Computed values

crystal & symmetry & system & functional & remark & direct nonradiative multiphonon electron capture cross section at T = 300 K, initial charge state +1 [cm²] & direct nonradiative multiphonon electron capture cross section at T = 150 K, initial charge state +1 [cm²] & direct nonradiative multiphonon electron capture cross section at T = 450 K, initial charge state +1 [cm²] & direct multiphonon electron capture coefficient at 300 K for the defect in charge state +1 [cm³/s] & E$_{a}$ of the electron capture cross section around 300 K, defect initially in charge state +1 [eV] \\
\hline
monoclinic hafnium dioxide & P2$_{1}$/c, #14 & Ta replacing Hf (Ta$_{Hf}$), net spin 0 μB at charge +1 and 1 μB at charge 0 & HSE06 + one-dimensional multiphonon theory & from an extrapolated curve; near or past the s-wave limit, so it only shows fast capture; such values missed their lab check badly, and real capture can be far faster & 1.3e-13 & 2.4e-13 & 9.4e-14 & 1.2e-06 & -0.02 \\